1. BaRhPtSn2 (P4/nmm): r2SCAN average volume of barium atoms by Bader partitioning 25.2 Å³, average volume of rhodium atoms by Bader partitioning 22.8 Å³, average volume of platinum atoms by Bader partitioning 27.7 Å³, average volume of tin atoms by Bader partitioning 21.5 Å³
2. CdHfGeO5 (C2/c, monoclinic): r2SCAN+SOC SOC-induced valence-band spin splitting 0.00 meV, valence-band spin-splitting coefficient α 0.00 eV Å, CB spin splitting 0.00 meV, conduction-band spin-splitting coefficient α 0.00 eV Å
3. KLiRhF5 (C2/c, monoclinic): r2SCAN shifted to the HSE06 gap static refractive index n(0) 1.57, electronic dielectric constant 2.46, n at 589 nm 1.60, long-wavelength birefringence 0.084, birefringence at 589 nm 0.118, Abbe number 27
4. Sr2ZnSbP (P21/m): r2SCAN+rVV10 elastic tensor component C11 58.9 GPa, elastic tensor component C12 22.0 GPa, elastic tensor component C13 24.0 GPa, elastic tensor component C22 102 GPa, elastic tensor component C23 23.0 GPa, elastic tensor component C33 60.6 GPa